Simulation summary

With rev-vdW-DF2, we obtain for the band of the O-H stretch of OH bonded to Si (the higher in wavenumber of 2 such; one mode per cell) at the reacting site after the step Y-O-H* + HfCl4 → Y-O-HfCl3* + HCl (earlier: YCp3 binds at O-H and loses Cp as CpH, then H2O replaces the grafted group's Cp with OH, releasing CpH (twice)) on (101) surface of α-cristobalite SiO2 with 4.9 Q³ silanols/nm² (cell area 1.6 nm²) (remark: not checked against measurements; one OH had gained or lost an atom beforehand, which the equation doesn't show; the product may have lower forms) an out-of-plane IR intensity per cell of 39 km/mol.
Calculations on the band of the Si-H stretch of SiH bonded to three Si (the lower in wavenumber of 2 such; one mode per cell) at the reacting site after the step H2O(g) → OH* + H* (at two bonded surface atoms (bare Si and bare Si)) on (110)-oriented silicon with hydrogen surface termination outside the reaction site (cell area 1.3 nm²) with DFT-PBEsol (remark: not checked against measurements; the product may have lower forms) yield an out-of-plane IR intensity per cell of 16 km/mol.